We ran HSE06 on r2SCAN geometries on an O atom (bonded to 1 In, 1 Ga and 1 Zn; 3.40 Å from the defect) at an O vacancy holding one H (charge +1; as H on metal; the missing O was bonded to 1 In, 2 Ga and 1 Zn; nearest metals Zn at 2.0 Å, Ga at 2.2 Å, In at 2.3 Å, Zn at 3.3 Å and Ga at 3.4 Å) in InGaZnO₄ (amorphous) (remark: such values missed their lab check; a learned potential made the glass; includes a lasting rearrangement of the glass; the sign means little, as η is near 1) and found that its ¹⁷O QCC (C_Q) is 4.35 MHz.